Computed values

According to LAK, SnCGeSi5 [Pmm2] (remark: doubtful: it includes the strain energy of another functional's geometry) has a Sn2GeSi5–C2GeSi5 mixing energy (Pmm2 endmembers as reference) of 175.0 meV per atom.